crystal  space group  functional  result
CsAg<sub>2</sub>YCl<sub>6</sub>  R-3  HSE06  volume 34 Å³ per atom
SrCd2F6  P-31m  HSE06  computed band gap 6.1 eV